Computed values

1. Ca₂MgBr₆ (C2/m, monoclinic): r2SCAN with spin–orbit coupling valence-band spin-splitting energy 0.00 meV, VB spin-splitting coefficient α 0.00 eV Å, SOC-induced conduction-band spin splitting 0.00 meV, coefficient α of the linear-in-k spin splitting in the conduction band 0.00 eV Å